corundum (Al2O3), iron interstitial (Fe_i), charge -1, spin 1/2, about C1 symmetry, nucleus: Al with 4 O at 1.78 to 2.20 Å and 1 Fe at 2.14 Å, 2.14 Å from the atom with the most spin / HSE (remark: this charge is never the stable one; the isotropic part lacks core polarization) / aluminum-27 A-tensor principal value closest to zero -293 MHz / principal ²⁷Al hyperfine coupling of second-largest magnitude -295 MHz / principal ²⁷Al hyperfine coupling of largest magnitude -314 MHz
wurtzite AlN, interstitial nitrogen (N_i), charge -2, spin 1/2, about Cs symmetry, nucleus: Al with 5 N at 1.90 to 1.99 Å, 1.9 Å from the atom with the most spin, mean of 2 alike / HSE (remark: this charge is never the stable one; the isotropic part lacks core polarization) / aluminum-27 A-tensor principal value closest to zero -31.0 MHz / principal ²⁷Al hyperfine coupling of second-largest magnitude -36.3 MHz / principal ²⁷Al hyperfine coupling of largest magnitude -38.2 MHz